Calculated properties

## amorphous InGaZnO4, Ga atom (bonded to 5 O; 3.98 Å from the defect) at interstitial H (charge -1; as H on metal; nearest metals Zn at 1.6 Å, In at 1.9 Å, Zn at 2.6 Å, Ga at 3.0 Å and In at 3.3 Å)
r2SCAN results
remark: such values missed their lab check; a learned potential made the glass; usually not the lowest form at this charge; the sign means little, as η is near 1
⁷¹Ga NMR quadrupolar coupling parameter C_Q: -13.3 MHz
electric field gradient asymmetry parameter: 0.90

## glassy Ga2O3, Ga atom (bonded to 5 O; 2.46 Å from the defect) at an O vacancy (charge +2; the missing O was bonded to 3 Ga; nearest metals Ga at 2.4 Å, Ga at 2.5 Å, Ga at 2.6 Å, Ga at 3.5 Å and Ga at 3.5 Å)
r2SCAN results
remark: such values missed their lab check; a learned potential made the glass; includes a lasting rearrangement of the glass
⁷¹Ga NMR quadrupolar coupling parameter C_Q: 22.8 MHz
electric field gradient asymmetry parameter: 0.75